First-principles data

At the transition-state theory on optB88-vdW//r2SCAN+rVV10 level, the reaction O-H* + Hf(NMe2)4 → O-Hf(NMe2)3* + HNMe2 (Hf(NMe2)4 = tetrakis(dimethylamido)hafnium) at a full inhibitor layer of 2,2,6,6-tetramethyl-3,5-heptanedione (enol) (bound by Hthd + OH* → C11H19O2* + H2O; 1.4 per nm²), less one molecule per cell, on a-SiO$_2$ slab with 4.1 surface OH per nm² (in-plane cell area 1.45 nm², pressure of the gas 10 Pa) (remark: not checked against measurements; from a constrained structure, not a true saddle; one patch of a glass that a learned potential made; other bonds change too; the slab has a lower form; with estimated vibrations) shows a base-10 logarithm of the per-site net rate in s⁻¹ at 150 °C, assuming no competing reactions of 4.1, a base-10 logarithm of the per-site net rate in s⁻¹ at 250 °C, assuming no competing reactions of 4.1 and a base-10 logarithm of the per-site net rate in s⁻¹ at 350 °C, assuming no competing reactions of 4.0.